Computed values

Task: estimate the HSE06 hybrid DFT result for a Si vacancy near the interface of SiO2 on the polar faces of 4H-SiC (3.8 Å into the 4H-SiC from interface 2, the C face, (000-1), of 4H-SiC against SiO2, at a site bonded to 4 C) (remark: one site in one model; one charge is only metastable; this method missed its lab check).
Answer: vertical -3 → -4 trap level referenced to the VBM of 4H-SiC 3.92 eV, energy gained by relaxing the defect in charge state -4 from the geometry of charge state -3 0.46 eV, vertical -4 → -3 trap level referenced to the VBM of 4H-SiC 3.04 eV, energy gained by relaxing the defect in charge state -3 from the geometry of charge state -4 0.42 eV and mass-weighted atomic displacement on charge capture or emission, ΔQ (-3/-4) 1.0 amu^½ Å